Computed values

Q: What does DFT-PBEsol give for D022-TiGa₃ (+1.6% biaxial strain parallel to (100))?
A: The DOS within ~0.2 eV of EF is 0.347 states/eV per atom, the Fermi-surface average of vF is 5.680 10⁵ m/s and the strain energy is 4.150 meV per atom.

Task: estimate the DFT (LDA) result for Au3In4Sn2 (space group P-3m1).
Answer: DOS within ~0.2 eV of EF 0.363 states/eV per atom

Q: What does WC give for Zr₂InC MAX phase (-2% [0001] uniaxial strain)?
A: The DOS within ~0.2 eV of EF is 0.302 states/eV per atom.

Task: estimate the DFT-PBE result for strontium chromium rhenium oxide (Sr₂CrReO₆) (space group No. 225) (+1% biaxial strain parallel to (001)) (remark: doubtful).
Answer: DOS within ~0.2 eV of EF 0.259 states/eV per atom, spin polarisation near the Fermi level -99.97 %, largest on-site spin moment 2.348 Bohr magnetons, strain energy 2.107 meV per atom and avg. in-plane stress (+ = tension) 3.086 GPa

Task: estimate the DFT-PBEsol result for AlB2N2P (space group Imm2) (-3.6% biaxial strain in the (001) plane).
Answer: DOS within ~0.2 eV of EF 0.119 states/eV per atom, strain energy 36.68 meV per atom and avg. in-plane stress (+ = tension) -13.29 GPa

Task: estimate the DFT (LDA) result for CuZnAsF (space group No. 156) (pressurized to 6 GPa).
Answer: DOS within ~0.2 eV of EF 0.312 states/eV per atom and Fermi-surface average of vF 6.147 10⁵ m/s

Q: What does r²SCAN+D3(BJ) give for copper tin oxide (CuSnO₂) (space group No. 99) (pressurized to 2 GPa)?
A: The DOS within ~0.2 eV of EF is 0.383 states/eV per atom and the Fermi-surface average of vF is 3.742 10⁵ m/s.

Task: estimate the DFT-PBEsol result for layered perovskite Sr₂MoO₄ (lattice parameters set to Sr₂SnO₄ values).
Answer: DOS within ~0.2 eV of EF 0.364 states/eV per atom and spin polarisation near the Fermi level 25.93 %

Task: estimate the DFT-PBEsol result for zirconium titanium tungsten silicide (Zr₂TiWSi₄) (space group No. 25).
Answer: DOS within ~0.2 eV of EF 0.445 states/eV per atom

Task: estimate the optB88-vdW result for an ultrathin sheet of molybdenum rhenium sulfide (MoReS₄).
Answer: DOS within ~0.2 eV of EF 0.557 states/eV per atom

Task: estimate the DFT-PBEsol result for ordered In₀.₅Ga₀.₅Te (space group No. 166).
Answer: DOS within ~0.2 eV of EF 0.424 states/eV per atom, Fermi-surface average of vF 9.307 10⁵ m/s, direction-averaged Drude plasma frequency 6.599 eV, in-plane Drude plasma frequency 6.672 eV, unscreened plasma frequency along c 6.450 eV and direction-averaged resistivity scaling figure of merit (ρ0λ) 12.14 10⁻¹⁶ Ω m²

Q: What does DFT-PBE give for ordered PtNiGe₀.₅Si₁.₅ (space group No. 6) (+1.6% biaxial strain parallel to (100))?
A: The DOS within ~0.2 eV of EF is 0.375 states/eV per atom and the avg. in-plane stress (+ = tension) is 3.342 GPa.

Task: estimate the DFT-PBE result for ordered Zr₀.₅Ti₀.₅N (space group No. 166) (+1.6% biaxial strain parallel to (0001)).
Answer: DOS within ~0.2 eV of EF 0.419 states/eV per atom, strain energy 7.307 meV per atom and avg. in-plane stress (+ = tension) 6.839 GPa

Q: What does DFT-PBEsol give for Co2Cu2Al (space group I4/mmm)?
A: The DOS within ~0.2 eV of EF is 1.082 states/eV per atom, the spin polarisation near the Fermi level is -66.88 % and the largest on-site spin moment is 0.755 Bohr magnetons.

Task: estimate the DFT (LDA) result for WAs2 (space group I4/mmm).
Answer: DOS within ~0.2 eV of EF 0.805 states/eV per atom and Fermi-surface average of vF 4.752 10⁵ m/s

Task: estimate the PBE+D3(BJ) result for HfSeTe (space group No. 156) (-1.5% [11̄00] uniaxial strain).
Answer: DOS within ~0.2 eV of EF 0.235 states/eV per atom, Fermi-surface average of vF 4.445 10⁵ m/s, strain energy 1.571 meV per atom and uniaxial tensile stress (negative in compression) -1.187 GPa